First-principles data

Y2NBi (P4/nmm) (+2% biaxial strain in the (110) plane) was studied in HSE06, where its lowest zone-center optical phonon frequency (negative if imaginary) equals 46.92 cm^-1. Within r²SCAN, tetragonal strontium tin sulfide (SrSnS2) (P4/mmm, tetragonal) is found to have a lowest zone-center optical phonon frequency (negative if imaginary) of -137.5 cm^-1. tetragonal CdZnGeSe4 (I-4, tetragonal) (+1.2% uniaxial strain along [100]) was studied in r²SCAN, where its lowest zone-center optical phonon frequency (negative if imaginary) equals 63.60 cm^-1, its average ε∞ equals 6.951 and its zero-frequency electronic refractive index (directional average) equals 2.636. cubic TiRu3 intermetallic (Pm-3m, cubic) was studied in PBEsol, where its lowest zone-center optical phonon frequency (negative if imaginary) equals 140.5 cm^-1. Hf4InGaO2 (P-6m2) was studied in HSE06, where its lowest zone-center optical phonon frequency (negative if imaginary) equals 53.24 cm^-1. Within HSE06, Zr3MoIr2 (Cmmm) is found to have a lowest zone-center optical phonon frequency (negative if imaginary) of 102.9 cm^-1. tetragonal magnesium silver gallium telluride (Mg2AgGaTe4) (I-42m, tetragonal) (+4.5% uniaxial strain along [001], other dimensions held) was studied in PBEsol, where its lowest zone-center optical phonon frequency (negative if imaginary) equals 42.74 cm^-1. Within PBEsol, cubic double perovskite Sr2AlNbO6 (remark: doubtful: two programs disagree under PBEsol) is found to have a lowest zone-center optical phonon frequency (negative if imaginary) of -52.64 cm^-1.